Calculated properties

crystal & case & functional & remark & binding energy of the reactant to the surface (negative if bound) [eV] & energy of reaction for infinitely separated reactants and products [eV] & rxn energy (sep. reactants → sep. products, best site found) [eV] & reaction energy from separated reactants to adsorbed products [eV] & E_des of the gaseous product [eV] \\
\hline
hydroxylated (101) face of α-cristobalite (SiO₂) bearing 4.9 Q³ silanols per nm² & etch step (*O)SiF3 + HCOOH(g) → *OH + SiF3(OCHO)(g) (HCOOH breaking the last Si-O back bond; once the site has reacted with 2 HF), 1.63 nm² cell & rev-vdW-DF2//r2SCAN+rVV10 & not checked against measurements & -0.70 & 0.49 & 0.41 & -0.12 & 0.62 \\